Crystal & Space group & Case & Theory & Remark & Calculated electronic band gap [eV] & lab value \\
\hline
Sc2AlGaN4 & C2/m & +2.4% biaxial strain in the (001) plane, other dimensions held & hybrid DFT (HSE06) & - & 2.4 & - \\
SnSeTe & No. 12 & using the PtSeTe cell parameters & hybrid DFT (HSE06) & - & 0.0 & - \\
Cd$_{4}$SSe$_{3}$ & No. 31 & - & DFT (LDA) & - & 0.4 & - \\
ZrSSe & P21/m & +1.5% biaxial strain in the (100) plane & GW (G₀W₀@PBE) & doubtful: the step to a band edge, which was taken from another method's bands, may not hold here & 1.5 & ZrSSe (P-3m1): band gap = 1.46 eV (single crystal, n-type, approximate) \\
Co$_{3}$NiFe$_{4}$ & No. 229 & - & DFT-PBEsol & - & 0.0 & - \\
NaH$_{3}$N$_{3}$C$_{3}$O$_{3}$Cl & No. 160 & under biaxial strain of -0.75% in the (0001) plane & evGW@r2SCAN & - & 9.5 & - \\
TiGeO$_{4}$ & No. 119 & - & M06 & - & 4.5 & - \\
cesium silver iridium chloride (Cs2AgIrCl6) & Fm-3m & - & vdW-DF-cx & - & 0.5 & - \\